Computed values

gaseous WO2Br2⁻, doublet, anion of: dibromodioxotungsten by ωB97X-D3(BJ) → zero point energy (ZPE) 0.204 eV, min. harmonic vib. freq. 82 cm⁻¹, max. harmonic vib. freq. 1018 cm⁻¹
gaseous Sn(acac)2⁻, doublet, anion of: bis(acetylacetonato)tin by ωB97X-D3(BJ) → zero point energy (ZPE) 6.055 eV
gaseous V(NH2)2⁻, quintet, anion of: diamidovanadium by ωB97X-D3(BJ) (remark: a ground state's spin is unsure; the ion may have a lower form) → zero point energy (ZPE) 1.274 eV, min. harmonic vib. freq. 92 cm⁻¹, max. harmonic vib. freq. 3594 cm⁻¹
gaseous GaMe(OEt)⁺, singlet, cation of: ethoxo(methyl)gallium by ωB97X-D3(BJ) → zero point energy (ZPE) 2.912 eV
gaseous OsO2F⁺, singlet, cation of: fluorodioxoosmium by ωB97X-D3(BJ) → zero point energy (ZPE) 0.232 eV
gaseous FeCp(OH)⁺, quartet, cation of: (cyclopentadienyl)(hydroxo)iron by ωB97X-D3(BJ) (remark: a ground state's spin is unsure) → zero point energy (ZPE) 2.611 eV
gaseous TeOBr2⁺, doublet, cation of: dibromooxotellurium by ωB97X-D3(BJ) → zero point energy (ZPE) 0.101 eV
gaseous WFCl3, name: trichlorofluorotungsten by ωB97X-D3(BJ) → zero point energy (ZPE) 0.151 eV, min. harmonic vib. freq. 70 cm⁻¹, max. harmonic vib. freq. 682 cm⁻¹
gaseous Rh(SiH3)(CO)2⁺, doublet, cation of: dicarbonyl(silyl)rhodium by ωB97X-D3(BJ) → zero point energy (ZPE) 1.133 eV
gaseous FeF(CO)3⁻, triplet, anion of: tricarbonylfluoroiron by ωB97X-D3(BJ) → zero point energy (ZPE) 0.679 eV, min. harmonic vib. freq. 62 cm⁻¹, max. harmonic vib. freq. 2073 cm⁻¹
gaseous Mo(CO)5, name: pentacarbonylmolybdenum by ωB97X-D3(BJ) → zero point energy (ZPE) 1.131 eV
gaseous SF2, name: sulfur difluoride by ωB97X-D3(BJ) → zero point energy (ZPE) 0.128 eV
gaseous Pt(CO)3(PH3)⁻, doublet, in loosely held pieces, anion of: tricarbonyl(phosphine)platinum by ωB97X-D3(BJ) → zero point energy (ZPE) 1.300 eV
gaseous GeH2(NH2)2, name: diaminogermane by ωB97X-D3(BJ) → zero point energy (ZPE) 1.852 eV
gaseous SiEt(NMe2)2⁻, singlet, anion of: bis(dimethylamido)(ethyl)silicon by ωB97X-D3(BJ) → zero point energy (ZPE) 6.223 eV
gaseous Ru(iPrCp), name: (isopropylcyclopentadienyl)ruthenium by ωB97X-D3(BJ) → zero point energy (ZPE) 4.570 eV
gaseous EtCOMe, name: 2-butanone by ωB97X-D3(BJ) → zero point energy (ZPE) 3.078 eV
gaseous HfF4(NH3)⁻, doublet, in loosely held pieces, anion of: amminetetrafluorohafnium by ωB97X-D3(BJ) (remark: the ion is at best metastable) → zero point energy (ZPE) 1.172 eV
gaseous B(CO)⁻, triplet, anion of: carbonylboron by ωB97X-D3(BJ) → zero point energy (ZPE) 0.223 eV
gaseous SbH2Me, name: dihydrido(methyl)antimony by ωB97X-D3(BJ) → zero point energy (ZPE) 1.370 eV, min. harmonic vib. freq. 154 cm⁻¹, max. harmonic vib. freq. 3190 cm⁻¹
gaseous Si(OMe)3(OEt)⁺, doublet, cation of: ethoxytrimethoxysilane by ωB97X-D3(BJ) → zero point energy (ZPE) 5.424 eV
gaseous SeBr3⁻, singlet, anion of: selenium tribromide by ωB97X-D3(BJ) → zero point energy (ZPE) 0.057 eV
gaseous SiCl2(OH2)⁺, doublet, cation of: aquadichlorosilicon by ωB97X-D3(BJ) → zero point energy (ZPE) 0.778 eV, min. harmonic vib. freq. 105 cm⁻¹, max. harmonic vib. freq. 3796 cm⁻¹
gaseous CH3CF2⁻, singlet, anion of: 1,1-difluoroethyl radical by ωB97X-D3(BJ) → zero point energy (ZPE) 1.216 eV, min. harmonic vib. freq. 248 cm⁻¹, max. harmonic vib. freq. 3107 cm⁻¹